Simulation summary

Formula; Symmetry; System; Functional; Remark; Result
cadmium tin telluride (Cd4SnTe5); I4/mmm; on the lattice of Ca4SnTe5; HSE06; -; electronic density of states near the Fermi level (within about 0.2 eV) 0.209 states/eV per atom
nickel zinc germanide (Ni2Zn2Ge); P-3m1; -; LDA; -; electronic density of states near the Fermi level (within about 0.2 eV) 0.438 states/eV per atom
Mo4InC2As; P-6m2; on the lattice of V4InC2As; r2SCAN+D3(BJ)-ATM; -; electronic density of states near the Fermi level (within about 0.2 eV) 0.516 states/eV per atom
Mg-Sc-Ga compound MgSc2Ga; Fm-3m; -; BLYP; -; "electronic density of states near the Fermi level (within about 0.2 eV) 0.780 states/eV per atom; average electron speed at the Fermi level 2.493 10⁵ m/s"
Hf2IrRh; Fm-3m; -; r²SCAN; -; "electronic density of states near the Fermi level (within about 0.2 eV) 0.783 states/eV per atom; average electron speed at the Fermi level 5.221 10⁵ m/s; Drude plasma energy ħω_p averaged over directions 6.253 eV; orientationally averaged ρλ figure of merit 7.389 10⁻¹⁶ Ω m²"
CsCl-type PdIn; -; +0.75% uniaxial strain along [111]; LAK; -; "electronic density of states near the Fermi level (within about 0.2 eV) 0.328 states/eV per atom; average electron speed at the Fermi level 10.83 10⁵ m/s; E_strained − E_unstrained 0.222 meV per atom; uniaxial stress (tension positive) 0.816 GPa"
ScPtPdIn; F-43m; -3.6% biaxial strain in the (111) plane, other dimensions held; LDA; -; "electronic density of states near the Fermi level (within about 0.2 eV) 0.458 states/eV per atom; average electron speed at the Fermi level 6.631 10⁵ m/s"
W2P3; P-6m2; -; rev-vdW-DF2; -; electronic density of states near the Fermi level (within about 0.2 eV) 0.247 states/eV per atom
W-Ta-Al compound W2TaAl3; Cmmm; -; optB88-vdW; -; electronic density of states near the Fermi level (within about 0.2 eV) 0.521 states/eV per atom
Ca-Zn-Y compound Ca2ZnY; P4mm; -; mBEEF; -; "electronic density of states near the Fermi level (within about 0.2 eV) 0.993 states/eV per atom; average electron speed at the Fermi level 2.401 10⁵ m/s"
TiRhPdCu; Pmmm; on the lattice of ZrRhPdCu; r2SCAN+D3(BJ)-ATM; -; "electronic density of states near the Fermi level (within about 0.2 eV) 0.312 states/eV per atom; average electron speed at the Fermi level 3.003 10⁵ m/s"
In-Au-Zn-Al compound InAu2ZnAl; P3m1; -; LDA; -; electronic density of states near the Fermi level (within about 0.2 eV) 0.256 states/eV per atom
NiAs-type ScTe; P63/mmc; -1% biaxial strain in the (11-20) plane; OFR2; -; "electronic density of states near the Fermi level (within about 0.2 eV) 0.774 states/eV per atom; E_strained − E_unstrained 1.946 meV per atom; average in-plane stress (tensile positive) -1.208 GPa"
Zn-Zr compound ZnZr3; Pmm2; -; LDA (VWN); doubtful: the average over energy may be far from the value at the Fermi level itself, and can even change the other way; electronic density of states near the Fermi level (within about 0.2 eV) 1.099 states/eV per atom
rock-salt InAs; -; -4.5% uniaxial strain along [110]; PBEsol; -; "electronic density of states near the Fermi level (within about 0.2 eV) 0.526 states/eV per atom; average electron speed at the Fermi level 8.380 10⁵ m/s; uniaxial stress (tension positive) -3.113 GPa"
Ta-V compound Ta2V; I4/mmm; on the lattice of Ta2Nb; r²SCAN; -; "electronic density of states near the Fermi level (within about 0.2 eV) 1.647 states/eV per atom; average electron speed at the Fermi level 3.717 10⁵ m/s"
B20 PtAl; P213; -; AM05; -; electronic density of states near the Fermi level (within about 0.2 eV) 0.201 states/eV per atom
titanium hafnium antimonide (TiHfSb); I4mm; on the lattice of TiNbSb; r2SCAN+SOC; -; "electronic density of states near the Fermi level (within about 0.2 eV) 0.912 states/eV per atom; average electron speed at the Fermi level 2.471 10⁵ m/s"
yttrium copper zinc silicide (Y3CuZn3Si2); P-62m; -; vdW-DF-cx; -; electronic density of states near the Fermi level (within about 0.2 eV) 0.291 states/eV per atom
TiAg3Se4; P-43m; -; HSE06; -; electronic density of states near the Fermi level (within about 0.2 eV) 0.490 states/eV per atom
Hf-Pd-Cu-In compound HfPdCuIn; F-43m; -; r2SCAN+rVV10; -; "electronic density of states near the Fermi level (within about 0.2 eV) 0.356 states/eV per atom; average electron speed at the Fermi level 5.453 10⁵ m/s"
Ga3Al2N2As3; R3m; -; AM05; -; electronic density of states near the Fermi level (within about 0.2 eV) 0.100 states/eV per atom
W-Co-Cu compound W2Co3Cu; R-3m; on the lattice of Nb2Co3Cu; HSEsol; doubtful: the cells may be in different spin or electronic states, so their differences needn't come from the stated change; electronic density of states near the Fermi level (within about 0.2 eV) 0.387 states/eV per atom
Sc-Ag-Pt-Zn compound ScAgPtZn; F-43m; -; LAK; -; "electronic density of states near the Fermi level (within about 0.2 eV) 0.503 states/eV per atom; average electron speed at the Fermi level 6.513 10⁵ m/s"
Hg2SeTe; R3m; -; PBEsol; -; "electronic density of states near the Fermi level (within about 0.2 eV) 0.489 states/eV per atom; average electron speed at the Fermi level 5.026 10⁵ m/s"
Zr-Ta-Mo compound ZrTaMo2; Fm-3m; on the lattice of ZrTaNb2; HSE06; -; "electronic density of states near the Fermi level (within about 0.2 eV) 1.166 states/eV per atom; average electron speed at the Fermi level 5.290 10⁵ m/s"
CV2; P-3m1; +2% uniaxial strain along [0001]; PBEsol; -; "electronic density of states near the Fermi level (within about 0.2 eV) 0.504 states/eV per atom; average electron speed at the Fermi level 2.074 10⁵ m/s; E_strained − E_unstrained 5.419 meV per atom; uniaxial stress (tension positive) 8.267 GPa"
platinum indium germanide (Pt5InGe); P4/mmm; -; WC; -; electronic density of states near the Fermi level (within about 0.2 eV) 0.465 states/eV per atom
tin silicide (SnSi2); I41/amd; on the lattice of GeSi2; LDA; -; electronic density of states near the Fermi level (within about 0.2 eV) 0.052 states/eV per atom
Zr-Cu-Al compound ZrCuAl2; P4/mmm; -; r²SCAN; -; "electronic density of states near the Fermi level (within about 0.2 eV) 0.370 states/eV per atom; average electron speed at the Fermi level 5.856 10⁵ m/s; Drude plasma energy ħω_p averaged over directions 4.853 eV; intraband plasma energy for polarisation parallel to the basal plane 4.586 eV; ħω_p,c 5.348 eV; orientationally averaged ρλ figure of merit 14.38 10⁻¹⁶ Ω m²"
Sc-Pd-Mg compound Sc3Pd2Mg; P4/mmm; -; PBEsol+SOC; -; electronic density of states near the Fermi level (within about 0.2 eV) 0.762 states/eV per atom
Cu3Pt; Pm-3m; -; LAK; -; "electronic density of states near the Fermi level (within about 0.2 eV) 0.381 states/eV per atom; average electron speed at the Fermi level 6.076 10⁵ m/s"